Simulation summary

Task: estimate the DFT (r2SCAN) result for SmCdGa in #189.
Answer: wavelength (dip in reflectance) 670 nm and reflectance (dip in reflectance) 53 %

Q: What does DFT (r2SCAN) give for Sc<sub>3</sub>NiPt<sub>2</sub>In<sub>3</sub> in #189?
A: The interband ε2 (0.5 eV) is 25, the interband ε2 (0.75 eV) is 24, the interband ε2 (1 eV) is 24, the interband ε2 (1.25 eV) is 30, the interband ε2 (1.5 eV) is 27 and the interband ε2 (2 eV) is 26.

Q: What does DFT (r2SCAN) give for La<sub>8</sub>Ir<sub>3</sub> in #148?
A: The states at the Fermi level is 1.06 per eV per atom.

Q: What does r2SCAN+U give for BaMgCrF<sub>7</sub> in #14?
A: The distance to the next valence band of its spin is 0.00 eV and the distance to the valence top of the other spin is 1.46 eV.

Q: What does r2SCAN+U+rVV10 give for NiF4 in C2/m?
A: The energy above hull is 140 meV/atom and the density is 3.62 g/cm³.

Q: What does DFT (r2SCAN) give for Ga4Al2Bi in C2/m?
A: The plasma frequency is 8.29 eV, the rms Fermi velocity is 11.9 ×10⁵ m/s, the resistivity times mean free path is 8.95 ×10⁻¹⁶ Ω m², the lowest plasma frequency is 7.21 eV, the highest plasma frequency is 9.61 eV and the resistivity times mean free path along best axis is 6.82 ×10⁻¹⁶ Ω m².

Task: estimate the DFT (r2SCAN) result for KGaCr2O8 in C2/m.
Answer: mean electron mass 3.80 electron masses

Task: estimate the r2SCAN+rVV10 result for ordered NbSe<sub>1.5</sub>S<sub>0.5</sub> in #156.
Answer: interband ε2 (3 eV) 9.3 and interband ε2 (5 eV) 11